{"formula": "monoclinic YScIn2N4", "sg": "No. 8", "xc": "DFT (r2SCAN)", "a [Å]": 11.00, "unit-cell edge length b [Å]": 3.328, "c lattice constant [Å]": 5.710, "interaxial angle β in the conventional cell [°]": 99.33}
{"formula": "α-calcium difluoride", "case": "F-site O (O_F), 1-in-16 replacement", "xc": "DFT-PBEsol", "a [Å]": 5.411, "mean dopant-site bond length (CN = 4) [Å]": 2.355, "per-atom volume change ΔV/V0 [%]": 0.635}